HSE gives aluminium oxyhydroxide (AlO(OH)) (Pmn2_1) a magnetic moment of 0.00 μB/atom. r²SCAN predicts that RbSr2Ta3O10 (P4/mmm) has a magnetic moment of 0.00 μB/atom. r2SCAN+rVV10 gives RaSrTe4 (I422) a magnetic moment of 0.00 μB/atom. r²SCAN gives RbBiHgF6 (P-6) a magnetic moment of 0.00 μB/atom. GGA-PBE predicts that mercury selenide (HgSe) (Pa-3) has a magnetic moment of 0.00 μB/atom. GGA-PBE predicts that V2Pt (P4/nmm) has a magnetic moment of 0.00 μB/atom. r²SCAN predicts that Ti9N (C2/m) has a magnetic moment of 0.00 μB/atom. HSE gives ordered Ga0.5Al0.5BO3 (P2/c) a magnetic moment of 0.00 μB/atom. r²SCAN predicts that Ti2SiO6 (Fdd2) has a magnetic moment of 0.00 μB/atom. r²SCAN predicts that K3AgO2 (P42/mcm) has a magnetic moment of 0.00 μB/atom. r2SCANh predicts that PbLaO2Cl (I4mm) has a magnetic moment of 0.00 μB/atom. GGA-PBEsol gives Zr2TiNi9 (R-3m) a magnetic moment of 0.00 μB/atom. GGA-PBE predicts that PtZnAl3 (P3m1) has a magnetic moment of 0.00 μB/atom. r2SCAN+U predicts that Sm4Fe3TiO12 (P-1) (remark: 4f moments left out) has a magnetic moment of 0.20 μB/atom. r2SCAN+rVV10 predicts that β-Ga2O3 (C2/m) has a magnetic moment of 0.00 μB/atom. r2SCAN+rVV10 gives Ca3BiS3I3 (R-3m) a magnetic moment of 0.00 μB/atom.